Computed values

Mn–As pair (neutral atoms, isolated), for the lowest state found, signed by the polarity of the arsenic end
functional: scalar-relativistic r²SCAN
permanent dipole moment (PDM) at R = 0.25 Å: -0.47 D
permanent dipole moment (PDM) at R = 0.3 Å: 0.14 D
permanent dipole moment (PDM) at R = 0.35 Å: 1.99 D
permanent dipole moment (PDM) at R = 0.4 Å: -0.33 D
permanent dipole moment (PDM) at R = 0.45 Å: -0.19 D
permanent dipole moment (PDM) at R = 0.5 Å: 0.13 D

gaseous FeF2(CO)4, name: tetracarbonyldifluoroiron
functional: ωB97M-V without VV10//ωB97X-D3(BJ)
remark: a ground state's spin is unsure
dipole moment: 5.59 D

V–Pd pair (neutral atoms, isolated), for the lowest state found, signed by the polarity of the palladium end
functional: scalar-relativistic r²SCAN
permanent dipole moment (PDM) at R = 1.2 Å: -0.36 D
permanent dipole moment (PDM) at R = 1.3 Å: -0.73 D
permanent dipole moment (PDM) at R = 1.4 Å: -0.98 D
permanent dipole moment (PDM) at R = 1.5 Å: -1.24 D
permanent dipole moment (PDM) at R = 1.6 Å: -1.60 D
permanent dipole moment (PDM) at R = 1.8 Å: -1.47 D

gaseous ZnHI
functional: PBE0-D3(BJ)
dipole moment: 1.24 D
HOMO level: -7.73 eV
calculated HOMO–LUMO gap: 6.91 eV
vibrational zero-point energy: 18.6 kJ/mol
S°(298 K): 264 J/(mol K)
harmonic wavenumber of the strongest infrared band: 1992 1/cm

gaseous LuMe, name: methyllutetium
functional: ωB97M-V without VV10//ωB97X-D3(BJ)
dipole moment: 1.31 D

an isolated pair of neutral Ne and Au atoms, lowest electronic state found, positive if the Au end is positive
functional: scalar-relativistic r²SCAN
permanent dipole moment (PDM) at R = 2 Å: -1.79 D
permanent dipole moment (PDM) at R = 2.2 Å: -1.27 D
permanent dipole moment (PDM) at R = 2.4 Å: -0.87 D
permanent dipole moment (PDM) at R = 2.6 Å: -0.57 D
permanent dipole moment (PDM) at R = 2.8 Å: -0.36 D

gaseous Zr(OH)4, name: tetrahydroxozirconium
functional: ωB97M-V without VV10//ωB97X-D3(BJ)
dipole moment: 0.07 D

gaseous PMe2, name: dimethylphosphorus
functional: ωB97M-V without VV10//ωB97X-D3(BJ)
dipole moment: 1.42 D

gaseous MoCl(NMe2)4
functional: PBE0-D3(BJ)
dipole moment: 4.58 D
HOMO level: -5.37 eV
calculated HOMO–LUMO gap: 3.56 eV
vibrational zero-point energy: 865.7 kJ/mol
S°(298 K): 635 J/(mol K)
harmonic wavenumber of the strongest infrared band: 984 1/cm

gaseous ZnEt
functional: PBE0-D3(BJ)
dipole moment: 0.60 D
HOMO level: -4.97 eV
calculated HOMO–LUMO gap: 2.91 eV
vibrational zero-point energy: 166.1 kJ/mol
S°(298 K): 299 J/(mol K)
harmonic wavenumber of the strongest infrared band: 1121 1/cm

gaseous Hf(OSiH2OSiH2OSiH2CH3)(CH3)Cp2
functional: ωB97X-D3(BJ)
dipole moment: 2.55 D

Xe–Pb pair (neutral atoms, isolated), for the lowest state found, signed by the polarity of the lead end
functional: scalar-relativistic r²SCAN
permanent dipole moment (PDM) at R = 1.5 Å: -3.77 D
permanent dipole moment (PDM) at R = 1.6 Å: -3.93 D
permanent dipole moment (PDM) at R = 1.8 Å: -4.04 D
permanent dipole moment (PDM) at R = 2 Å: -3.86 D
permanent dipole moment (PDM) at R = 2.2 Å: -3.51 D
permanent dipole moment (PDM) at R = 2.4 Å: -3.08 D

gaseous Ru(C5Me5)(C6H5BN) (C6H5BN has SMILES N#CB1C=CC=C[CH-]1), from the crystal with space group P21/c, 4 formula units per primitive cell
functional: rev-vdW-DF2
dipole moment: 7.98 D
average Ru-B bond distance: 2.308 Å
average Ru-C bond distance: 2.206 Å

S–Cu pair (neutral atoms, isolated), for the lowest state found, signed by the polarity of the copper end
functional: scalar-relativistic r²SCAN
permanent dipole moment (PDM) at R = 1.1 Å: 1.27 D
permanent dipole moment (PDM) at R = 1.2 Å: 1.74 D
permanent dipole moment (PDM) at R = 1.3 Å: 2.14 D
permanent dipole moment (PDM) at R = 1.4 Å: 2.47 D
permanent dipole moment (PDM) at R = 1.5 Å: 2.77 D
permanent dipole moment (PDM) at R = 1.6 Å: 3.04 D

Se–Xe pair (neutral atoms, isolated), for the lowest state found, signed by the polarity of the xenon end
functional: scalar-relativistic r²SCAN
permanent dipole moment (PDM) at R = 1.3 Å: 0.99 D
permanent dipole moment (PDM) at R = 1.4 Å: 1.26 D
permanent dipole moment (PDM) at R = 1.5 Å: 1.59 D
permanent dipole moment (PDM) at R = 1.6 Å: 1.94 D
permanent dipole moment (PDM) at R = 1.8 Å: 2.60 D
permanent dipole moment (PDM) at R = 2 Å: 3.12 D

gaseous AlC9H21S3, the monomer of Al2(C3H7S)6 (C3H7S has SMILES CC(C)[S-]), from the crystal with space group P-1, 1 formula unit per primitive cell, an ordered model of a disordered crystal
functional: rev-vdW-DF2
dipole moment: 0.02 D

Al–P pair (neutral atoms, isolated), for the lowest state found, signed by the polarity of the phosphorus end
functional: scalar-relativistic r²SCAN
permanent dipole moment (PDM) at R = 0.9 Å: -0.79 D
permanent dipole moment (PDM) at R = 1 Å: -0.85 D
permanent dipole moment (PDM) at R = 1.1 Å: -1.04 D
permanent dipole moment (PDM) at R = 1.2 Å: -1.40 D
permanent dipole moment (PDM) at R = 1.3 Å: -1.87 D
permanent dipole moment (PDM) at R = 1.4 Å: -2.34 D

gaseous Hf(OB(OSiH3)2)(MeCp)(CH3)2
functional: ωB97X-D3(BJ)
dipole moment: 2.42 D

gaseous ScPh3
functional: PBE0-D3(BJ)
dipole moment: 1.45 D
HOMO level: -6.73 eV
calculated HOMO–LUMO gap: 5.28 eV
vibrational zero-point energy: 705.4 kJ/mol
S°(298 K): 567 J/(mol K)
harmonic wavenumber of the strongest infrared band: 713 1/cm

gaseous GeF2(NH2), name: amidodifluorogermanium
functional: ωB97M-V without VV10//ωB97X-D3(BJ)
dipole moment: 3.87 D

gaseous W(CH3O)F5
functional: ωB97X-D3(BJ)
dipole moment: 4.65 D

gaseous SeHPh
functional: PBE0-D3(BJ)
dipole moment: 0.93 D
HOMO level: -6.25 eV
calculated HOMO–LUMO gap: 5.75 eV
vibrational zero-point energy: 258.1 kJ/mol
S°(298 K): 347 J/(mol K)
harmonic wavenumber of the strongest infrared band: 753 1/cm

gaseous GeMe3(Me-amd), Me-amd: N,N'-dimethylacetamidinato
functional: PBE0-D3(BJ)
dipole moment: 1.77 D
HOMO level: -5.78 eV
calculated HOMO–LUMO gap: 5.48 eV
vibrational zero-point energy: 634.2 kJ/mol
S°(298 K): 524 J/(mol K)
harmonic wavenumber of the strongest infrared band: 1708 1/cm

gaseous AlH(CH3)Br
functional: PBE0-D3(BJ)
electric dipole moment: 1.85 D
HOMO energy: -8.00 eV
calculated HOMO-LUMO gap: 6.70 eV
E_ZPE: 113.2 kJ/mol
S°(298 K): 322 J/(mol K)

gaseous MoOF4
functional: ωB97X-D3(BJ)
dipole moment: 0.24 D

gaseous Hf(OSiH2OSiH2OSiH2(cyclo[CHCHCHCHCH]))Cl3
functional: ωB97X-D3(BJ)
dipole moment: 5.29 D

gaseous [V(NMe2)4]2
functional: PBE0-D3(BJ)
remark: a ground state's spin is unsure
dipole moment: 0.09 D
HOMO level: -5.63 eV
calculated HOMO–LUMO gap: 4.92 eV
vibrational zero-point energy: 1722.4 kJ/mol
S°(298 K): 1006 J/(mol K)
harmonic wavenumber of the strongest infrared band: 2972 1/cm

B–Si pair (neutral atoms, isolated), for the lowest state found, signed by the polarity of the silicon end
functional: scalar-relativistic r²SCAN
permanent dipole moment (PDM) at R = 0.3 Å: 0.30 D
permanent dipole moment (PDM) at R = 0.35 Å: 0.73 D
permanent dipole moment (PDM) at R = 0.4 Å: 1.10 D
permanent dipole moment (PDM) at R = 0.45 Å: 1.34 D
permanent dipole moment (PDM) at R = 0.5 Å: 1.48 D
permanent dipole moment (PDM) at R = 0.6 Å: 1.58 D

gaseous CH3SiH2CH2SiH2NH2
functional: ωB97X-D3(BJ)
dipole moment: 0.89 D

gaseous Zr(OMe)3(OSiMe3)
functional: PBE0-D3(BJ)
dipole moment: 0.81 D
HOMO level: -7.63 eV
calculated HOMO–LUMO gap: 7.28 eV
vibrational zero-point energy: 627.0 kJ/mol
S°(298 K): 649 J/(mol K)
harmonic wavenumber of the strongest infrared band: 1213 1/cm

gaseous Si(GeH3)F3, name: trifluoro(germyl)silane
functional: ωB97M-V without VV10//ωB97X-D3(BJ)
dipole moment: 2.07 D

V–Ga pair (neutral atoms, isolated), for the lowest state found, signed by the polarity of the gallium end
functional: scalar-relativistic r²SCAN
permanent dipole moment (PDM) at R = 0.25 Å: 0.14 D
permanent dipole moment (PDM) at R = 0.3 Å: -0.57 D
permanent dipole moment (PDM) at R = 0.35 Å: -2.03 D
permanent dipole moment (PDM) at R = 0.4 Å: -3.38 D
permanent dipole moment (PDM) at R = 0.45 Å: -3.86 D
permanent dipole moment (PDM) at R = 0.5 Å: -3.21 D